Computed values

## a-InGaZnO4, Ga atom (bonded to 4 O; to 5 O without the defect; 3.95 Å from the defect) at an O vacancy (charge +2; the missing O was bonded to 1 In, 1 Ga and 1 Zn; nearest metals In at 2.2 Å, Ga at 2.4 Å, Zn at 2.7 Å, Zn at 2.8 Å and In at 3.2 Å)
r2SCAN results
remark: such values missed their lab check; a learned potential made the glass
quadrupole coupling C_Q of ⁷¹Ga: -13.6 MHz
field-gradient asymmetry η: 0.41